First-principles data

Calculations on GaP, doped with 10^17.05 cm⁻³ Zn, grown at 800 °C with anion share 0.7 with r2SCAN yield a log10 of the holes per cm³ of 17.02, a log10 of the solubility per cm³ of 19.85 and a supersaturation of -1.16 eV.